Sn3TeSe3 (P21/m) by PBEsol → energy of formation -0.31 eV per atom
Sr₂Pt₄NiSi₃ (P4̄m2) by PBEsol → density of states within about 0.4 eV of the Fermi level 0.675 states/eV per atom
Tl₂HfCl₄I₂ (C2/m) by PET-OMat-S (machine-learned potential) → shear modulus (Hill average) 3.83 GPa, Young's modulus (Hill average) 10.03 GPa, highest zone-centre vibration of the computed cell 302.7 cm⁻¹, Poisson's ratio (Hill average) 0.309, longitudinal speed of sound in a polycrystal 1.644 km/s, transverse speed of sound in a polycrystal 0.865 km/s
CuInS2 (R3m), Cl substituting for S (next to 1 Cu and 3 In), 1 in 14 by N12 → computed gap between filled and empty levels 0.000 eV
Rb4HfTe4 (I-42m), S substituting for Te, 1 in 16 by r²SCAN+rVV10 (remark: doubtful: it includes the strain energy of another functional's geometry) → substitution energy -0.85 eV
ZrSnS3Se (P1), In substituting for Sn (5-fold site), 1 in 4 by HSE06 (remark: doubtful: it includes the strain energy of another functional's geometry) → substitution energy 0.64 eV
Ni2Co5Ru3 (Amm2) by PBEsol → density of states within about 0.4 eV of the Fermi level 1.412 states/eV per atom, spin polarisation near the Fermi level -18.36 %, largest spin moment on one atom 1.512 μB, energy of mixing from NiRu4 and NiCo4 in the I4/mmm structure 59.14 meV/atom
Tl2ZrSe3 (P21/m) by LDA (remark: doubtful: it includes the strain energy of another functional's geometry) → energy of formation -0.85 eV per atom